DFT results

formula, system, method, remark, result
clean W(110) surface, "reaction HfCp(OMe)3 → Hf(C5H5)(OMe)2* + OMe* (HfCp(OMe)3 = (cyclopentadienyl)trimethoxohafnium) at a full inhibitor layer of acetic acid (bound by AcOH → C2H3O2* + ½ H2; 7.4 per nm²), less one molecule per cell,, surface cell area 1.48 nm²", rev-vdW-DF2//r2SCAN+rVV10, "not checked against measurements; from a constrained structure, not a true saddle; the inhibitors move aside, over an unknown barrier", "ETS relative to the separated reactants 3.46 eV; ΔE‡ (from the adsorbed state) 3.66 eV; ΔETS = ETS(with inhibitor) − ETS(without inhibitor), best site on each surface 6.23 eV"
bare TiN(100) slab, "reaction MoCl5 → MoCl4* + Cl* at a full inhibitor layer of 1,2,4-triazole (bound by triazole → C2H2N3* + ½ H2; 5.6 per nm²), less one molecule per cell,, surface cell area 1.78 nm²", r2SCAN+rVV10, "not checked against measurements; from a constrained structure, not a true saddle", "ETS relative to the separated reactants -2.85 eV; ΔETS = ETS(with inhibitor) − ETS(without inhibitor), best site on each surface 2.78 eV"
clean Ru(0001) surface, "reaction [C5H14NSi]* + Hf(MeCp)2Me(OMe) → Me* + [C5H14NSi]Hf(MeCp)2(OMe)* (Hf(MeCp)2Me(OMe) = methoxo(methyl)bis(methylcyclopentadienyl)hafnium) at a full inhibitor layer of (dimethylamino)trimethylsilane (bound by SiMe3(NMe2) → SiC5H14N* + ½ H2; 1.9 per nm²), surface cell area 1.57 nm²", rev-vdW-DF2//r2SCAN+rVV10, "not checked against measurements; from a constrained structure, not a true saddle", ETS relative to the separated reactants 2.04 eV; ΔE‡ (from the adsorbed state) 2.61 eV
clean Mo(110) surface, "reaction HfCl4 → HfCl4* (between the inhibitors) at a full inhibitor layer of (dimethylamino)trimethylsilane (bound by SiMe3(NMe2) → SiC5H14N* + ½ H2; 2.0 per nm²), surface cell area 1.54 nm²", r2SCAN+rVV10, "not checked against measurements; the inhibitors move aside, over an unknown barrier; the top may be a constrained point on the way into the layer", ETS relative to the separated reactants -0.25 eV; ΔE‡ (from the adsorbed state) 0.21 eV